Computed values

Q: What does PBEsol+DMFT give for TiSe in Pnma (-1.6% uniaxial strain along [001])?
A: The long-time d-shell moment in the paramagnet (maximum over sites) is 0.243 μ_B, the max. instantaneous d moment is 1.635 μ_B and the m*/m_band is 1.348.

Task: estimate the PBEsol+DMFT result for B20 MnSi.
Answer: long-time d-shell moment in the paramagnet (maximum over sites) 0.665 μ_B, max. instantaneous d moment 1.958 μ_B and m*/m_band 1.829

Task: estimate the PBEsol+DMFT result for MnPt3Ni4 in P4/mmm, #123 (remark: not the ground state).
Answer: long-time d-shell moment in the paramagnet (maximum over sites) 3.466 μ_B and max. instantaneous d moment 3.638 μ_B

Q: What does PBEsol+DMFT give for CaCdCu4O6 in Pmm2, #25 ((001) plane strained biaxially by +1%, remaining dimensions unchanged)?
A: The long-time d-shell moment in the paramagnet (maximum over sites) is 0.837 μ_B and the max. instantaneous d moment is 0.937 μ_B.

Task: estimate the PBEsol+DMFT result for CrPt4 in I4/m, #87 (cell parameters taken from CrRh4).
Answer: long-time d-shell moment in the paramagnet (maximum over sites) 1.715 μ_B, max. instantaneous d moment 2.660 μ_B and m*/m_band 1.795

Q: What does PBEsol+DMFT give for NiCu4Ag4 in I4/mmm, #139?
A: The long-time d-shell moment in the paramagnet (maximum over sites) is 0.287 μ_B, the max. instantaneous d moment is 0.978 μ_B and the m*/m_band is 1.424.

Q: What does PBEsol+DMFT give for TiTlBr6 in R-3, #148?
A: The long-time d-shell moment in the paramagnet (maximum over sites) is 0.041 μ_B, the max. instantaneous d moment is 1.350 μ_B and the m*/m_band is 1.014.

Q: What does PBEsol+DMFT give for Zr4Fe2Pt2SbAs3 in C2 (-1.5% biaxial strain in the (100) plane)?
A: The long-time d-shell moment in the paramagnet (maximum over sites) is 0.000 μ_B and the max. instantaneous d moment is 1.668 μ_B.